First-principles data

| crystal | symmetry | experiment | functional | high-frequency dielectric constant calculated with r2SCAN |
|---|---|---|---|---|
| CaGe<sub>5</sub>(P<sub>2</sub>Se<sub>6</sub>)<sub>3</sub> | #1 | - | r2SCAN, on the structure from r2SCAN+rVV10 | 8.22 |
| orthorhombic CaTiO<sub>3</sub> | #62 | electronic permittivity = 6.3 (perovskite) | r2SCAN, on the structure from r2SCAN | 5.64 |
| ZnMo3Te2Se2 | P1 | - | r2SCAN, on the structure from r2SCANh | 15.23 |
| LaSc3C3 | R3c | - | r2SCAN, on the structure from HSEsol | 17.76 |
| P | #36 | - | r2SCAN, on the structure from HSEsol | 7.56 |
| AgIrS<sub>2</sub> | #166 | - | r2SCAN, on the structure from HSE06 | 10.61 |